Calculated properties

Nb4VB6 in Cmmm | r²SCAN | density of states at the Fermi energy 0.32 per eV per atom
Ag1 Ga12 Zn6 in R3̄ | r²SCAN | density of states at the Fermi energy 0.28 per eV per atom